DFT results

a collision-limit estimate on CCSD(T)//PBE0-D3(BJ) predicts that the gas-phase reaction ReBr(CO)5 → ReBr(CO)4 + CO (remark: not checked against measurements) has a log10 of an upper bound on the high-pressure rate constant in s⁻¹ at 200 °C of 4.6, a log10 of an upper bound on the high-pressure rate constant in s⁻¹ at 300 °C of 7.0 and a log10 of an upper bound on the high-pressure rate constant in s⁻¹ at 400 °C of 8.7. a collision-limit estimate on ωB97M-V//PBE0-D3(BJ) gives the gas-phase reaction Si5H12 → Si(SiH3)3 + SiH3 (remark: not checked against measurements) a log10 of an upper bound on the high-pressure rate constant in s⁻¹ at 200 °C of -14.9, a log10 of an upper bound on the high-pressure rate constant in s⁻¹ at 300 °C of -9.0 and a log10 of an upper bound on the high-pressure rate constant in s⁻¹ at 400 °C of -4.8. a collision-limit estimate on r²SCAN-D4//PBE0-D3(BJ) predicts that the gas-phase reaction AlMe2(Me-amd) → AlMe2 + Me-amd (Me-amd: N,N'-dimethylacetamidinato) (remark: not checked against measurements) has a log10 of an upper bound on the high-pressure rate constant in s⁻¹ at 200 °C of -32.5, a log10 of an upper bound on the high-pressure rate constant in s⁻¹ at 300 °C of -23.4 and a log10 of an upper bound on the high-pressure rate constant in s⁻¹ at 400 °C of -16.9. a collision-limit estimate on PBE0-D3(BJ) predicts that the gas-phase reaction ZrCl3(OMe) → ZrCl2(OMe) + Cl (remark: not checked against measurements) has a log10 of an upper bound on the high-pressure rate constant in s⁻¹ at 200 °C of -35.3, a log10 of an upper bound on the high-pressure rate constant in s⁻¹ at 300 °C of -26.0 and a log10 of an upper bound on the high-pressure rate constant in s⁻¹ at 400 °C of -19.5. a collision-limit estimate on ωB97M-V//PBE0-D3(BJ) predicts that the gas-phase reaction SiH3(NiPr2) → SiH3 + NiPr2 (remark: not checked against measurements) has a log10 of an upper bound on the high-pressure rate constant in s⁻¹ at 200 °C of -22.0, a log10 of an upper bound on the high-pressure rate constant in s⁻¹ at 300 °C of -14.9 and a log10 of an upper bound on the high-pressure rate constant in s⁻¹ at 400 °C of -9.9. a collision-limit estimate on CCSD(T)//PBE0-D3(BJ) gives the gas-phase reaction Zr(vinyl)4 → Zr(vinyl)3 + vinyl (remark: not checked against measurements) a log10 of an upper bound on the high-pressure rate constant in s⁻¹ at 200 °C of -15.9, a log10 of an upper bound on the high-pressure rate constant in s⁻¹ at 300 °C of -9.8 and a log10 of an upper bound on the high-pressure rate constant in s⁻¹ at 400 °C of -5.5. a collision-limit estimate on ωB97M-V//PBE0-D3(BJ) predicts that the gas-phase reaction GeH3Cl → GeH3 + Cl (remark: not checked against measurements) has a log10 of an upper bound on the high-pressure rate constant in s⁻¹ at 200 °C of -27.4, a log10 of an upper bound on the high-pressure rate constant in s⁻¹ at 300 °C of -19.7 and a log10 of an upper bound on the high-pressure rate constant in s⁻¹ at 400 °C of -14.3. a collision-limit estimate on r²SCAN-D4//PBE0-D3(BJ) gives the gas-phase reaction GaF3(PMe3) → GaF3 + PMe3 (remark: not checked against measurements) a log10 of an upper bound on the high-pressure rate constant in s⁻¹ at 200 °C of -1.0, a log10 of an upper bound on the high-pressure rate constant in s⁻¹ at 300 °C of 2.3 and a log10 of an upper bound on the high-pressure rate constant in s⁻¹ at 400 °C of 4.6. a collision-limit estimate on ωB97M(2)//PBE0-D3(BJ) predicts that the gas-phase reaction [LaBr3]2 → 2 LaBr3 (remark: not checked against measurements) has a log10 of an upper bound on the high-pressure rate constant in s⁻¹ at 200 °C of -4.0, a log10 of an upper bound on the high-pressure rate constant in s⁻¹ at 300 °C of 0.0 and a log10 of an upper bound on the high-pressure rate constant in s⁻¹ at 400 °C of 2.9. a collision-limit estimate on r²SCAN-D4//PBE0-D3(BJ) gives the gas-phase reaction InF → In + F (remark: not checked against measurements; spin-orbit coupling is treated only roughly) a log10 of an upper bound on the high-pressure rate constant in s⁻¹ at 200 °C of -42.8, a log10 of an upper bound on the high-pressure rate constant in s⁻¹ at 300 °C of -32.7 and a log10 of an upper bound on the high-pressure rate constant in s⁻¹ at 400 °C of -25.6. a collision-limit estimate on PBE0-D3(BJ) predicts that the gas-phase reaction TiCl(NH2)3 → Ti(NH2)3 + Cl (remark: not checked against measurements) has a log10 of an upper bound on the high-pressure rate constant in s⁻¹ at 200 °C of -30.8, a log10 of an upper bound on the high-pressure rate constant in s⁻¹ at 300 °C of -22.4 and a log10 of an upper bound on the high-pressure rate constant in s⁻¹ at 400 °C of -16.5. a collision-limit estimate on PBE0-D3(BJ) predicts that the gas-phase reaction PI3 → PI2 + I (remark: not checked against measurements) has a log10 of an upper bound on the high-pressure rate constant in s⁻¹ at 200 °C of -3.0, a log10 of an upper bound on the high-pressure rate constant in s⁻¹ at 300 °C of 0.5 and a log10 of an upper bound on the high-pressure rate constant in s⁻¹ at 400 °C of 2.9. a collision-limit estimate on CCSD(T)//PBE0-D3(BJ) gives the gas-phase reaction BiMe2(NMe2) → BiMe2 + NMe2 (remark: not checked against measurements) a log10 of an upper bound on the high-pressure rate constant in s⁻¹ at 200 °C of -1.5, a log10 of an upper bound on the high-pressure rate constant in s⁻¹ at 300 °C of 2.1 and a log10 of an upper bound on the high-pressure rate constant in s⁻¹ at 400 °C of 4.6. a collision-limit estimate on r²SCAN-D4//PBE0-D3(BJ) predicts that the gas-phase reaction Ru(acac)3 → Ru(acac)2 + acac (acac: acetylacetonato) (remark: not checked against measurements) has a log10 of an upper bound on the high-pressure rate constant in s⁻¹ at 200 °C of -14.3, a log10 of an upper bound on the high-pressure rate constant in s⁻¹ at 300 °C of -8.1 and a log10 of an upper bound on the high-pressure rate constant in s⁻¹ at 400 °C of -3.6. a collision-limit estimate on ωB97M-V//PBE0-D3(BJ) predicts that the gas-phase reaction WCl4(NH2)2 → WCl4(NH2) + NH2 (remark: not checked against measurements; unsure, as CCSD(T) disagrees) has a log10 of an upper bound on the high-pressure rate constant in s⁻¹ at 200 °C of -1.8, a log10 of an upper bound on the high-pressure rate constant in s⁻¹ at 300 °C of 1.9 and a log10 of an upper bound on the high-pressure rate constant in s⁻¹ at 400 °C of 4.4. a collision-limit estimate on CCSD(T)//PBE0-D3(BJ) gives the gas-phase reaction RuI → Ru + I (remark: not checked against measurements; spin-orbit coupling is treated only roughly; the program warned about an electronic state) a log10 of an upper bound on the high-pressure rate constant in s⁻¹ at 200 °C of -12.6, a log10 of an upper bound on the high-pressure rate constant in s⁻¹ at 300 °C of -7.9 and a log10 of an upper bound on the high-pressure rate constant in s⁻¹ at 400 °C of -4.5. a collision-limit estimate on PBE0-D3(BJ) predicts that the gas-phase reaction AlH2(OSiMe3) → AlH2 + OSiMe3 (remark: not checked against measurements) has a log10 of an upper bound on the high-pressure rate constant in s⁻¹ at 200 °C of -41.3, a log10 of an upper bound on the high-pressure rate constant in s⁻¹ at 300 °C of -31.0 and a log10 of an upper bound on the high-pressure rate constant in s⁻¹ at 400 °C of -23.7. a collision-limit estimate on PBE0-D3(BJ) predicts that the gas-phase reaction [LuCl3]2 → 2 LuCl3 (remark: not checked against measurements) has a log10 of an upper bound on the high-pressure rate constant in s⁻¹ at 200 °C of -5.5, a log10 of an upper bound on the high-pressure rate constant in s⁻¹ at 300 °C of -1.2 and a log10 of an upper bound on the high-pressure rate constant in s⁻¹ at 400 °C of 1.7. a collision-limit estimate on PBE0-D3(BJ) gives the gas-phase reaction CaBr2 → CaBr + Br (remark: not checked against measurements) a log10 of an upper bound on the high-pressure rate constant in s⁻¹ at 200 °C of -30.0, a log10 of an upper bound on the high-pressure rate constant in s⁻¹ at 300 °C of -21.9 and a log10 of an upper bound on the high-pressure rate constant in s⁻¹ at 400 °C of -16.2. a collision-limit estimate on ωB97M-V//PBE0-D3(BJ) predicts that the gas-phase reaction ZnMe(OtBu) → Zn(OtBu) + Me (remark: not checked against measurements) has a log10 of an upper bound on the high-pressure rate constant in s⁻¹ at 200 °C of -17.6, a log10 of an upper bound on the high-pressure rate constant in s⁻¹ at 300 °C of -11.4 and a log10 of an upper bound on the high-pressure rate constant in s⁻¹ at 400 °C of -7.0. a collision-limit estimate on r²SCAN-D4//PBE0-D3(BJ) predicts that the gas-phase reaction [ZnMe(OH)]2 → 2 ZnMe(OH) (remark: not checked against measurements) has a log10 of an upper bound on the high-pressure rate constant in s⁻¹ at 200 °C of 2.9, a log10 of an upper bound on the high-pressure rate constant in s⁻¹ at 300 °C of 5.5 and a log10 of an upper bound on the high-pressure rate constant in s⁻¹ at 400 °C of 7.4. a collision-limit estimate on r²SCAN-D4//PBE0-D3(BJ) gives the gas-phase reaction Ti(nPr)Cl3 → TiCl3 + nPr (remark: not checked against measurements) a log10 of an upper bound on the high-pressure rate constant in s⁻¹ at 200 °C of -4.1, a log10 of an upper bound on the high-pressure rate constant in s⁻¹ at 300 °C of 0.0 and a log10 of an upper bound on the high-pressure rate constant in s⁻¹ at 400 °C of 2.9. a collision-limit estimate on r²SCAN-D4//PBE0-D3(BJ) gives the gas-phase reaction TiF2 → TiF + F (remark: not checked against measurements) a log10 of an upper bound on the high-pressure rate constant in s⁻¹ at 200 °C of -52.5, a log10 of an upper bound on the high-pressure rate constant in s⁻¹ at 300 °C of -40.5 and a log10 of an upper bound on the high-pressure rate constant in s⁻¹ at 400 °C of -32.1. a collision-limit estimate on CCSD(T)//PBE0-D3(BJ) predicts that the gas-phase reaction GeMe2 → GeMe + Me (remark: not checked against measurements; a structure keeps a stray imaginary mode) has a log10 of an upper bound on the high-pressure rate constant in s⁻¹ at 200 °C of -11.8, a log10 of an upper bound on the high-pressure rate constant in s⁻¹ at 300 °C of -6.7 and a log10 of an upper bound on the high-pressure rate constant in s⁻¹ at 400 °C of -3.1.